Simulation summary

1. ordered LaTe0.8S0.2 (I4/mmm): r2SCAN+rVV10 orbital-resolved DOS at EF for La 5d (eV⁻¹ per La atom) 0.82, orbital-resolved DOS at EF for La 4f (eV⁻¹ per La atom) 0.19, orbital-resolved DOS at EF for Te 5s (eV⁻¹ per Te atom) 0.004, orbital-resolved DOS at EF for Te 5p (eV⁻¹ per Te atom) 0.072, orbital-resolved DOS at EF for S 3p (eV⁻¹ per S atom) 0.042
2. Na3CeMn2Se6 (C2/m): r2SCAN orbital-resolved DOS at EF for Ce 5d (eV⁻¹ per Ce atom) 0.071, orbital-resolved DOS at EF for Ce 4f (eV⁻¹ per Ce atom) 0.37, orbital-resolved DOS at EF for Mn 3d (eV⁻¹ per Mn atom) 0.41, orbital-resolved DOS at EF for Se 4p (eV⁻¹ per Se atom) 0.44
3. Sr6PS2Br3 (C2/m): r2SCAN+rVV10 orbital-resolved DOS at EF for Sr 4d (eV⁻¹ per Sr atom) 0.58, orbital-resolved DOS at EF for P 3p (eV⁻¹ per P atom) 0.040, orbital-resolved DOS at EF for S 3p (eV⁻¹ per S atom) 0.029, orbital-resolved DOS at EF for Br 4p (eV⁻¹ per Br atom) 0.031
4. Ca2Cu4Ga3 (Cmce): r2SCAN orbital-resolved DOS at EF for Ca 3d (eV⁻¹ per Ca atom) 0.33, orbital-resolved DOS at EF for Cu 3d (eV⁻¹ per Cu atom) 0.094, orbital-resolved DOS at EF for Ga 4s (eV⁻¹ per Ga atom) 0.056, orbital-resolved DOS at EF for Ga 4p (eV⁻¹ per Ga atom) 0.48
5. K2Cu2CrTe4 (C2/m): r2SCAN+rVV10 orbital-resolved DOS at EF for Cu 3d (eV⁻¹ per Cu atom) 0.25, orbital-resolved DOS at EF for Cr 3d (eV⁻¹ per Cr atom) 0.075, orbital-resolved DOS at EF for Te 5s (eV⁻¹ per Te atom) 0.004, orbital-resolved DOS at EF for Te 5p (eV⁻¹ per Te atom) 0.43
6. Sr5Sn4 (C2/m): r2SCAN orbital-resolved DOS at EF for Sr 4d (eV⁻¹ per Sr atom) 0.27, orbital-resolved DOS at EF for Sn 5s (eV⁻¹ per Sn atom) 0.020, orbital-resolved DOS at EF for Sn 5p (eV⁻¹ per Sn atom) 0.18
7. ScMg2ZrCu2Au2 (P-4m2): r2SCAN orbital-resolved DOS at EF for Sc 3d (eV⁻¹ per Sc atom) 1.13, orbital-resolved DOS at EF for Zr 4d (eV⁻¹ per Zr atom) 1.65, orbital-resolved DOS at EF for Cu 3d (eV⁻¹ per Cu atom) 0.16, orbital-resolved DOS at EF for Au 5d (eV⁻¹ per Au atom) 0.10
8. Pd5Te7 (C2/m): r2SCAN orbital-resolved DOS at EF for Pd 4d (eV⁻¹ per Pd atom) 0.33, orbital-resolved DOS at EF for Te 5s (eV⁻¹ per Te atom) 0.036, orbital-resolved DOS at EF for Te 5p (eV⁻¹ per Te atom) 0.55
9. LaPt2Ga (P63/mmc): r2SCAN orbital-resolved DOS at EF for La 5d (eV⁻¹ per La atom) 0.47, orbital-resolved DOS at EF for La 4f (eV⁻¹ per La atom) 0.076, orbital-resolved DOS at EF for Pt 5d (eV⁻¹ per Pt atom) 0.16, orbital-resolved DOS at EF for Ga 4s (eV⁻¹ per Ga atom) 0.053, orbital-resolved DOS at EF for Ga 4p (eV⁻¹ per Ga atom) 0.52
10. Y3Pt2AuZn3 (P-62m): r2SCAN orbital-resolved DOS at EF for Y 4d (eV⁻¹ per Y atom) 1.04, orbital-resolved DOS at EF for Pt 5d (eV⁻¹ per Pt atom) 0.17, orbital-resolved DOS at EF for Au 5d (eV⁻¹ per Au atom) 0.071, orbital-resolved DOS at EF for Zn 3d (eV⁻¹ per Zn atom) 0.007
11. Rh2IrO6 (P42/mnm): r2SCAN orbital-resolved DOS at EF for Rh 4d (eV⁻¹ per Rh atom) 0.55, orbital-resolved DOS at EF for Ir 5d (eV⁻¹ per Ir atom) 0.96, orbital-resolved DOS at EF for O 2p (eV⁻¹ per O atom) 0.31
12. Zr6SnSb2 (P-62m): r2SCAN orbital-resolved DOS at EF for Zr 4d (eV⁻¹ per Zr atom) 0.36, orbital-resolved DOS at EF for Sn 5s (eV⁻¹ per Sn atom) 0.004, orbital-resolved DOS at EF for Sn 5p (eV⁻¹ per Sn atom) 0.036, orbital-resolved DOS at EF for Sb 5s (eV⁻¹ per Sb atom) 0.002, orbital-resolved DOS at EF for Sb 5p (eV⁻¹ per Sb atom) 0.039